CsLaTe$_2$ [R3m], Te-site Bi (site 1 of 2), substituted fraction x = 1/14 by r2SCAN => ΔE$_{sub}$ 2.80 eV
(100)-oriented CsRbH$_2$Cl$_4$ surface [I422], 3.6 Å slab by PET-MAD-S 1.6 (machine-learned potential) => γ$_{surf}$ 0.16 J m-2
BaSrAgB2S6 [Cm] by PBEsol => average DOS within approximately ±0.4 eV of the Fermi level 0.142 states/eV per atom
(001)-oriented Ca$_4$PdIn surface [C2/c], 5.6 Å slab by SOGGA => workfunction 2.74 eV
(110)-oriented NbMo surface [Pm-3m], 9.0 Å slab by LDA => workfunction 4.68 eV
Sc$_4$Pd$_2$AgIn [R-3m], neutral H interstitial, 32-site supercell, all Δμ = 0 relative to the elemental phases by HSE06 (remark: doubtful: it includes the strain energy of another functional's geometry) => energy of formation -0.15 eV
MnFe2Ni9 [Cmmm] by r2SCAN => average DOS within approximately ±0.4 eV of the Fermi level 0.540 states/eV per atom, spin polarization near E$_F$ -46.61 %, highest spin moment of any atom 3.659 Bohr magnetons
V$_2$CdCl$_6$ [C2/m], atomically thin sheet, 1-layer by r2SCAN+rVV10 (remark: not the ground state) => enthalpy of formation -1.59 eV per atom
(010)-oriented TiWB$_2$ surface [Pmc2$_1$], 4.5 Å slab by HISS => average DOS within approximately ±0.2 eV of the Fermi level 0.251 states/eV per atom
Ba4Ir2O9 [P-3m1], Cl substituting for O (5-fold site), 1 in 18 by PBEsol => ΔE$_{sub}$ 0.59 eV
(110)-oriented AgZn$_2$Ga surface [P4/mmm], 9.6 Å slab by r2SCAN+D4+SOC (remark: doubtful) => workfunction 4.26 eV
Ge$_7$Si$_4$C [Cm], neutral Ge vacancy (site 2 of 7), 36-atom supercell by GFN1-xTB (tight binding) => average DOS within approximately ±0.4 eV of the Fermi level 0.236 states/eV per atom